Simulation summary

formula & system & functional & remark & Br 3d5/2 BE shift, initial-state part (adsorbate-free surface WF added, reference: Br bonded to Si in gas-phase SiBr$_{4}$) [eV] \\
\hline
Ir(111) (clean surface) & Br atom (bonded to Si) of intact adsorbed SiBr4, adsorbed at an areal density of 0.98/nm² & r²SCAN ΔSCF on r²SCAN+rVV10 geometries & not checked against measurements; at best metastable, as a reacted form is lower & -0.03 \\